First-principles data

We ran r²SCAN ΔSCF on a gallium-on-magnesium substitution complexed with a nitrogen-on-oxygen substitution in MgO (charge 0, atom: Ga with 1 N at 1.92 Å and 5 O at 2.10 to 2.11 Å, part of the defect) (remark: such values missed their lab check, which had only other elements) and found that its Ga 2p binding energy minus that of gallium substituting for magnesium in charge state +1 is -0.91 eV, its initial-state Ga 2p binding-energy shift with respect to the Ga_Mg defect with charge +1 is -0.75 eV and its final-state component of the Ga 2p CLS (vs. Ga_Mg with q = +1) is -0.16 eV.

We ran r2SCAN on Cu on Al's site in zinc-blende AlAs [F-43m] (in its lowest form at each charge) (remark: not checked against measurements) and found that its trace of the relaxation volume tensor for q = -1, EF at the VBM is -3.6 Å^3, its ΔV_rel (q = -1, EF = EC) is -0.5 Å^3, its min. slope of formation energy vs. (001) biaxial tensile strain across orientational variants of the defect, q = -1, EF = VBM is -41 meV/%, its upper bound over defect orientations of the formation energy change per unit tensile biaxial strain in the (001) plane, charge -1, Fermi level at VBM is 48 meV/%, its strain sensitivity of the defect formation energy under [110] uniaxial tensile stress, signed minimum over orientations (q = -1, Fermi level at VBM) is -20 meV/% and its maximum strain derivative of the defect formation energy over orientations, uniaxial tension along [110], charge state -1, Fermi level at the VBM is 23 meV/%.

When the aqueous cleavage of the Si-Si bond of SiHF-Si on an edge of a ten-atom cage cut from silicon and capped with H, as on a (100) face (a cluster model of silicon) by acid hydrolysis with H3O⁺ (3 further explicit waters, etchant at 1 mol/L, associative path) is calculated with ωB97M-V/SMD//B3LYP-D4 (remark: this method missed its lab check; probably too high, as the hydronium must stay beside the bond), the contribution of the gas-phase electronic energy to Δ‡G at T = 25 °C is 275.7 kJ mol⁻¹, the continuum solvation contribution to the Gibbs energy of activation at 25 °C is -202.3 kJ mol⁻¹, the ΔZPE‡ at 25 °C is 13.6 kJ mol⁻¹, the thermal correction to ΔH‡ at 25 °C (ZPE not included) is -6.1 kJ mol⁻¹ and the -TΔS term in the Gibbs free energy barrier at 25 °C is 66.4 kJ mol⁻¹.

We ran HSE06 ΔSCF on r²SCAN+rVV10 geometries on a Si atom (bonded to H and 3 N) of intact adsorbed SiH(NMe2)3 on surface of dried amorphous SiO2, with exposed Si atoms under strain and 1.4 free OH per square nanometre (coverage 0.69 per nm²) (remark: its lab check passed, but had no case like this; one small patch, and a learned potential made the glass; the surface is metastable, as it has a lower form; at best metastable, as a reacted form is lower) and found that its Si 2p3/2 binding energy (referenced to the vacuum level of the adsorbate-free surface, calibrated to one measured line) is 107.60 eV and its Si 2p3/2 relative binding energy (substrate line set to zero) is -1.25 eV.

We ran DD-PBE0 on HSE06 geometries on Cr on Si's site in zinc-blende SiGe [F-43m] (an ordered alloy, charge 0, spin 1, about Td symmetry, nucleus: Si with 4 Ge at 2.39 to 2.40 Å, 3.92 Å from the atom with the most spin, mean of 12 alike) (remark: may be spin-contaminated; the isotropic part lacks core polarization) and found that its ²⁹Si isotropic hyperfine coupling constant is -7.99 MHz and its anisotropic ²⁹Si hyperfine constant b (A∥ = a + 2b) is 0.46 MHz.

We ran RPBE on rescaled r²SCAN geometries on an interstitial fluorine atom in Ta4N3 [I4/mmm] (under 1 bar each of HF and H2, if no compound forms) (remark: not checked against measurements) and found that its log10 of the fluorine solubility (atoms per host atom) at 100 °C is -47.6, its log10 of the fluorine solubility (atoms per host atom) at 400 °C is -28.5 and its log10 of the fluorine solubility (atoms per host atom) at 800 °C is -19.5.

We ran r2SCAN on a fluorine-on-oxygen substitution complexed with a zinc-on-gallium substitution in β-Ga2O3 [C2/m] (charge 0, on the O site with 3 Ga at 1.84 to 1.94 Å and the Ga site with 4 O at 1.84 to 1.87 Å, atom: O with 2 Ga at 1.81 to 1.88 Å and 1 Zn at 1.87 Å, 1.9 Å from the defect) and found that its net Bader charge on O in the ground state is -1.29 e and its change in O Bader charge relative to the perfect crystal is 0.01 e.

When Ir(100): cyclo[C(CH2CO)CHCHCHCH]* → cyclo[C(CH2C)CHCHCHCH]* + O* is calculated with harmonic transition-state theory on optB88-vdW//rev-vdW-DF2 (remark: the same calculation in rev-vdW-DF2 missed its lab check on barriers), the 200 °C forward rate constant, log10(k/s⁻¹) is 4.0, the 300 °C forward rate constant, log10(k/s⁻¹) is 5.6, the 400 °C forward rate constant, log10(k/s⁻¹) is 6.7 and the log10 kb (s⁻¹ per site, unit coverages) at 300 °C is 5.5.

When a C atom (bonded to 3 H and Si; one of 3 alike) of intact adsorbed SiMe3Cl on bare hexagonal La2O3(0001) (coverage 0.83 per nm²) is calculated with r²SCAN ΔSCF on r²SCAN+rVV10 geometries (remark: not checked against measurements; at best metastable, as a reacted form is lower; a little less sure, as it converged slowly), the C 1s BE shift referenced to C attached to 3 H and one Si in chlorotrimethylsilane vapor is -0.80 eV and the final-state component of the C 1s XPS shift relative to C with 3 H and Si neighbors in gaseous chlorotrimethylsilane is -1.20 eV.

When vacancy-mediated gallium diffusion in Ta2N [P-31m] (on Ta's site, paired with a vacancy of Ta) is calculated with PBEsol on r²SCAN geometries (remark: not checked against measurements), the binding energy of the solute–vacancy pair (positive values mean binding) is 0.56 eV.

When the reaction MoH2Cp2* + H* → MoHCp2* + H2* on Mo(110) precovered with 11.4 H per nm² (1.75 nm² cell) is calculated with harmonic transition-state theory on optB88-vdW//rev-vdW-DF2 (remark: the same calculation in rev-vdW-DF2 missed its lab check on clean surfaces' barriers; an adsorbate's ring lies on the surface, and has nearly left its metal; an adsorbed state may be short-lived; the barrier may be far too high, as the path may not begin at the reactant's lowest pose; may be too fast, as any rise to the separated fragments isn't counted), the log10 of the forward rate constant in s⁻¹ at 200 °C, per site at unit coverages is -19.4, the log10 of the forward rate constant in s⁻¹ at 300 °C, per site at unit coverages is -13.5 and the log10 of the forward rate constant in s⁻¹ at 400 °C, per site at unit coverages is -9.4.

When the reaction Zr(CH3O)(MeCp)2(CH3)* → Zr(CH3O)(MeCp)2(CH2)* + H* on Al-terminated D023-ZrAl3(110) is calculated with RPBE//rev-vdW-DF2, the TS energy vs. gas-phase reactant is 1.11 eV.